DFT results

Si1 Ti1 (C2/c) was studied in OFR2, where its electronic DOS in a window of about ±0.4 eV centered on the Fermi energy equals 0.459 states/eV per atom.

Within MS-PBEl, Al_Si (site 2 of 5) in C1 Ge6 Si5 (Pmm2) (1 in 20) is found to have an electronic DOS in a window of about ±0.4 eV centered on the Fermi energy of 0.093 states/eV per atom.

Co1 Cr3 Te8 (C2/m) was studied in r2SCAN, where its electronic DOS in a window of about ±0.4 eV centered on the Fermi energy equals 0.517 states/eV per atom, its spin polarization ratio near the Fermi energy equals 9.61 % and its largest local magnetic moment (spin contribution) equals 3.053 μ_B.

Neutral Pd_Al in Al2 Pd7 Sr3 (C2/m) (36-atom cell) was studied in r2SCAN, where its electronic DOS in a window of about ±0.4 eV centered on the Fermi energy equals 0.357 states/eV per atom.

A neutral Hg-on-Rh antisite in RhHg2 (P4/mmm) (24-atom cell) was studied in r2SCAN+SOC, where its electronic DOS in a window of about ±0.4 eV centered on the Fermi energy equals 0.364 states/eV per atom.

Within r2SCAN+D3(BJ), neutral V_Hf in Hf1 Te4 Ti1 (P-3m1) (36-atom cell) is found to have an electronic DOS in a window of about ±0.4 eV centered on the Fermi energy of 0.501 states/eV per atom.

Ag_Au in Au1 Ga4 Ge3 Sr2 (P-4m2) (1 in 4) was studied in r2SCAN, where its electronic DOS in a window of about ±0.4 eV centered on the Fermi energy equals 0.293 states/eV per atom.

A sheet of PtPdTe3S was studied in rVV10, where its electronic DOS in a window of about ±0.4 eV centered on the Fermi energy equals 0.518 states/eV per atom.